First-principles data

1. AlGaGeO5 (P-1), treated as non-magnetic: r²SCAN+U D_calc 5.04 g/cm³
2. Mg3NTe2 (C2/m): r²SCAN+rVV10 D_calc 3.99 g/cm³, E_coh 3.22 eV/atom
3. BiF7Ru (Pnma): r²SCAN+rVV10 D_calc 6.15 g/cm³, formation energy with respect to competing phases 19 meV/atom, E_coh 3.97 eV/atom
4. Ca5Zr3Ge6SiTeO28 (Pm): DFT-r2SCAN D_calc 5.29 g/cm³